{"compound": "In₂PSb", "space_group": "P3m1", "system": "under biaxial strain of -3.6% in the (101̄0) plane", "method": "r²SCAN", "density of states within about 0.2 eV of the Fermi level [states/eV per atom]": 0.033}
{"compound": "NiAs-type AsTi", "method": "PBEsol", "remark": "without LO-TO splitting", "highest zone-center phonon [cm-1]": 283}
{"compound": "GeNBr", "system": "sheet", "method": "MS2", "electron affinity [eV]": 4.89}
{"compound": "S₂Ti", "space_group": "P3̄m1", "system": "keeping the SnS₂ lattice", "method": "HSE06", "theoretical band gap [eV]": 1.05, "expt.": "unstrained S2Ti (P-3m1): band gap 0.2 eV (approximate, degenerate semiconductor)"}
{"compound": "As₄Cl₃P₃", "space_group": "Pc", "system": "under biaxial strain of +1.5% in the (001) plane", "method": "PBE+D3(BJ)", "lattice constant a [Å]": 3.736, "lattice constant b [Å]": 10.11, "lattice constant c [Å]": 13.20, "density [g/cm³]": 3.407, "mean distance to the nearest neighbour [Å]": 2.308, "shortest distance from Cl to its first shell of neighbours [Å]": 2.247}
{"compound": "GeSc₂Se₂Te₂", "space_group": "I4̄m2", "system": "uniaxial strain ε = +1.5% along [100]", "method": "r²SCAN", "electron effective mass [m_e]": 0.40}
{"compound": "Fe2CoPd3Ni2", "space_group": "Pmmm", "method": "LDA", "longest distance from Pd to its first shell of neighbours [Å]": 2.632}
{"compound": "Zn8S5Se3", "space_group": "P3m1", "system": "+2% uniaxial strain along [1-100]", "method": "PET-OMat-S (machine-learned potential)", "energy relative to the unstrained cell [meV/atom]": 2.247, "uniaxial stress, positive in tension [GPa]": 1.671}